BiAlAu in P4/nmm, #129 was studied in DFT-r2SCAN, where its computed band gap with spin-orbit coupling equals 0.00 eV. Sn₂Ga₃AuCa₃ in P-62m, #189 was studied in DFT-r2SCAN, where its computed band gap with spin-orbit coupling equals 0.00 eV.